First-principles data

a-Ge26Se43Te31 by r2SCAN+rVV10 (remark: a learned potential made the glass; this method failed its lab check; its conductivities tend to be low) → Allen-Feldman thermal conductivity at 300 K 0.128 W/(m K), thermal diffusivity coefficient at 300 K 0.107 mm²/s
amorphous Ge35As31Te34 by r2SCAN+rVV10 (remark: a learned potential made the glass; this method failed its lab check; its conductivities tend to be low) → Allen-Feldman thermal conductivity at 300 K 0.166 W/(m K), thermal diffusivity coefficient at 300 K 0.120 mm²/s
a-Al2O3-SiO2-HfO2-ZrO2 (23.7 mol% SiO2, 14.8 mol% HfO2 and 13.3 mol% ZrO2, balance Al2O3) by r2SCAN+rVV10 (remark: a learned potential made the glass; this method failed its lab check; its conductivities tend to be low) → Allen–Feldman κ at 600 K 1.34 W/(m K)
a-Hf0.1667Si0.1667O0.6667, V_O, mean over sites by HSE06 hybrid DFT (remark: this method failed its lab check; a learned potential made the glass) → transition level ε(-/2-) measured from the VBM 5.37 eV, transition level ε(-/2-) measured down from the CBM 0.57 eV, transition level ε(2+/0) measured from the VBM 3.52 eV, transition level ε(2+/0) measured down from the CBM 2.42 eV, transition level ε(0/2-) measured from the VBM 5.41 eV, transition level ε(0/2-) measured down from the CBM 0.53 eV